We ran LDA+U on the point defect Fe$_{\mathrm{In}}^{0}$ in FeIn$_2$O$_4$ in I4$_1$/amd, #141 (28-atom cell) and found that its density of states within about 0.4 eV of the Fermi level is 0.210 states/eV per atom, its spin polarisation near the Fermi level is -99.01 %, its net spin moment of the cell is 21.01 μB and its largest spin moment on one atom is 3.967 μB.
We ran r²SCAN on Ni3AlAg2Cu9 in Cm and found that its density of states within about 0.4 eV of the Fermi level is 0.465 states/eV per atom, its spin polarisation near the Fermi level is -19.59 %, its largest spin moment on one atom is 0.336 μB and its energy of mixing from NiAgCu3 and NiAlCu3 in the R3m structure is -19.47 meV/atom.
When Se substituting for Te in Pt2AuTe3 in P-3m1 (1 in 18) is calculated with r²SCAN, the density of states within about 0.4 eV of the Fermi level is 0.366 states/eV per atom.
We ran r²SCAN+rVV10 on the point defect Zr$_{\mathrm{Nb}}$ in NbPt in P4/mmm, #123 (1 in 16) and found that its density of states within about 0.4 eV of the Fermi level is 0.596 states/eV per atom.
We ran HSE on the point defect v$_{\mathrm{Mg}}^{0}$ (12-fold site) in Ba$_2$Mg$_{17}$ in R$\bar{3}$m, #166 (38-atom cell) and found that its density of states within about 0.4 eV of the Fermi level is 0.460 states/eV per atom.
When Si$_2$C in I$\bar{4}$m2, #119 is calculated with r²SCAN+SOC, the density of states within about 0.4 eV of the Fermi level is 0.111 states/eV per atom.
When BaLaSb in I4/mmm, #139 is calculated with GGA-PBEsol, the density of states within about 0.4 eV of the Fermi level is 1.130 states/eV per atom.
We ran HSE on the point defect v$_{\mathrm{Cr}}^{0}$ in CrIr$_2$Zn in P4/mmm, #123 (32-atom cell) and found that its density of states within about 0.4 eV of the Fermi level is 0.500 states/eV per atom.
We ran HSEsol on SnPd$_7$Te$_8$ in Cm, #8 (far pair) and found that its density of states within about 0.4 eV of the Fermi level is 0.457 states/eV per atom.
We ran BLYP on Ru$_2$NiCuAl$_4$ in Pmmm, #47 and found that its density of states within about 0.4 eV of the Fermi level is 0.294 states/eV per atom.
We ran r²SCAN+SOC on the point defect Sc$_{\mathrm{Ti}}$ in TiW$_6$ in R$\bar{3}$m, #166 (1 in 4) and found that its density of states within about 0.4 eV of the Fermi level is 0.493 states/eV per atom.
When the point defect Y$_{\mathrm{Nb}}$ (7-fold site) in Nb$_5$Se$_4$ in I4/m, #87 (1 in 15) is calculated with r²SCAN, the density of states within about 0.4 eV of the Fermi level is 0.492 states/eV per atom.